{"compound": "CaRhCu4", "space_group": "F-43m", "method": "HSE06", "electronic DOS in a window of about ±0.4 eV centered on the Fermi energy [states/eV per atom]": 0.305}
{"compound": "BaZnGe3", "space_group": "I4mm", "method": "PBEsol", "calculated band gap Eg [eV]": 0.00}
{"compound": "SnGe5S3Te3", "space_group": "P1", "system": "Li atom occupying a Ge lattice site (Li_Ge) (site 3 of 5), 1 out of 10", "method": "PBEsol", "lattice constant a [Å]": 4.041, "length of lattice vector b [Å]": 6.888, "lattice parameter c [Å]": 10.79, "mean shortest interatomic distance from the doping site [Å]": 2.581, "per-atom volume change ΔV/V0 [%]": -2.831}
{"compound": "MnFe2Ni3", "space_group": "C2/m", "system": "(100) slab, t_film = 3.7 Å", "method": "LDA", "electronic DOS in a window of about ±0.2 eV centered on the Fermi energy [states/eV per atom]": 1.388, "spin polarisation in the vicinity of the Fermi level [%]": -61.91, "maximum local spin moment [Bohr magnetons]": 3.081}